* GaAlO₃ in R3, on the lattice of InAlO3: DFT (PBEsol) (remark: doubtful: the result may have an error that comes from the set-up or the analysis) average distance from the Ga site to its first coordination shell 2.059 Å